Computed values

HSE06 predicts that YSnSbO6 [Pna2_1] has a computed min. direct gap of 4.34 eV, a computed energy gap including spin-orbit interaction of 4.34 eV, a density ρ of 6.40 g/cm^3 and a ΔE vs. competing phases of 6 meV/atom. r2SCAN+rVV10 gives HfZrBr4Cl2 [C2/m] a highest magnetic moment on any atom of 0.05 μ_B, a μ_0M_s of 0.00 T, an absolute DOS spin polarization at E_F of 4 % and a lowest energy among non-FM spin configurations, referenced to FM of 0.0 meV per magnetic atom. vdW-DF-cx gives kyawthuite (BiSbO4) [C2/c] a ΔE_f of -1.45 eV atom⁻¹. HSE06 predicts that SbCl2F [P-1] has a computed min. direct gap of 5.05 eV.